DFT results

compound & system & theory & remark & binding energy of the Mo 3d5/2 photoemission line (zero at the Fermi level, calibrated using one measured line) [eV] & Mo 3d5/2 binding energy shift relative to the substrate peak [eV] & initial-state contribution to the Mo 3d5/2 core-level shift relative to the substrate peak [eV] & Mo 3d5/2 final-state shift vs. the substrate line [eV] \\
\hline
Mo(110), with half a layer of O in threefold hollows (2×1) & surface Mo atom (bonded to O and 10 Mo, and to O and C of the adsorbate; 1.2 Å below the adsorbate-free surface's top heavy atom; one of 2 alike) beside intact adsorbed RuCpEt(CO)2, coverage 0.89 per nm² & r2SCAN ΔSCF on r2SCAN+rVV10 geometries & its lab check passed, but had no case like this & 228.18 & 0.29 & 0.38 & -0.09 \\